Calculated properties

carbon at the Σ5 (310)[001] symmetric tilt grain boundary in fcc gold, A = 0.54 nm² per solute by RPBE (remark: the same calculation in r2SCAN missed its lab check) => ΔE_seg for the lowest-energy segregation site, bulk Au interstitial reference (negative = attractive) -0.76 eV